Calculated properties

| Crystal | Symmetry | Method | Result |
|---|---|---|---|
| magnesium iridium germanide (Mg2IrGe) | P63/mmc | r2SCAN | electric field gradient (EFG) V_zz at iridium nuclei -7.08 ×10²¹ V/m²; EFG asymmetry parameter η at the Ir site 0.00 |
| strontium osmium oxide (Sr3OsO6) | P-1 | r2SCAN | electric field gradient (EFG) V_zz at osmium nuclei -19.6 ×10²¹ V/m²; EFG asymmetry parameter η at the Os site 0.05; magnitude of the Os quadrupole coupling constant 408 MHz; Os NQR frequency ν_NQR (highest line) 204 MHz |